With r2SCAN, we obtain for a (116) slab of CuGa2AsSe2 (space group I-4m2) (outermost layer CuGa2AsSe2, subsurface CuGa2AsSe2) an outer atoms move out from slab middle (Ga) of -0.50 Å, an outer atoms move out from slab middle (Cu) of -0.55 Å and an outer atoms move out from slab middle (As) of 0.25 Å. With r2SCAN, we obtain for a (100) slab of iron ditelluride (space group Pa-3) (outermost layer a half-occupied layer of Fe, subsurface Te) an outer atoms move out from slab middle (Fe) of -2.03 Å. Calculations on the (100) surface of Al2GeO4F2 (space group Pnma) (ending in half a plane of O2F4 over 2 Al) with r2SCAN yield an outer atoms move out from slab middle (O) of -0.12 Å. Calculations on the (110) surface of As2SeS2 (space group P21/c) (ending in As over Se) with r2SCAN+rVV10 yield an outer atoms move out from slab middle (As) of 0.16 Å. With r2SCAN+rVV10, we obtain for the (10-11) surface of La5Bi3 (space group P63/mcm) (ending in half a plane of La over Bi) an outer atoms move out from slab middle (La) of -0.33 Å. Calculations on a (101) slab of ordered In0.5Al0.5N (space group I-42d) (outermost layer a half-occupied layer of N, subsurface In) with r2SCAN yield an outer atoms move out from slab middle (N) of 0.04 Å. Calculations on a (110) slab of BeGeSb2 (space group I-42d) (outermost layer Sb, subsurface BeGe) with r2SCAN+rVV10 yield an outer atoms move out from slab middle (Sb) of 0.11 Å. Calculations on the (011) surface of BaTeS3 (space group Pnma) (ending in S over Ba) with r2SCAN+rVV10 yield an outer atoms move out from slab middle (S) of 0.08 Å. With r2SCAN, we obtain for a (001) slab of double perovskite strontium copper tungstate (outermost layer a half-occupied layer of Sr, subsurface O) an outer atoms move out from slab middle (Sr) of -0.48 Å. Calculations on a (001) slab of tetragonal CsPb2Cl5 (space group I4/mcm) (outermost layer a half-occupied layer of Cs, subsurface 2 Cl) with r2SCAN+rVV10 yield an outer atoms move out from slab middle (Cs) of -0.21 Å. With r2SCAN, we obtain for the (111) surface of Ni2VAl (space group Fm-3m) (ending in half a plane of Al over Ni) an outer atoms move out from slab middle (Al) of -0.19 Å. Calculations on a (001) slab of η-manganese(II) nitride (outermost layer MnN, subsurface Mn) with r2SCAN yield an outer atoms move out from slab middle (N) of -0.01 Å and an outer atoms move out from slab middle (Mn) of -0.10 Å. Calculations on a (10-10) slab of 2H-silver (outermost layer Ag, subsurface Ag) with r2SCAN yield an outer atoms move out from slab middle (Ag) of -0.07 Å. With r2SCAN, we obtain for a (111) slab of Heusler Ni2TiGa (outermost layer a half-occupied layer of Ga, subsurface Ni) an outer atoms move out from slab middle (Ga) of -0.18 Å. With r2SCAN+rVV10, we obtain for the (0001) surface of CaAl2Si2-type BaCd2As2 (space group P-3m1) (ending in Cd over As) an outer atoms move out from slab middle (Cd) of -0.21 Å. With r2SCAN, we obtain for a (10-11) slab of NaYbS2 (space group R-3m) (outermost layer a half-occupied layer of Na, subsurface S) an outer atoms move out from slab middle (Na) of -0.24 Å.